formula & space group & theory & modulus of rigidity (G) [GPa] & elastic modulus [GPa] \\
\hline
ThSe3 & P21/m & r2SCAN+rVV10 & 17 & 43 \\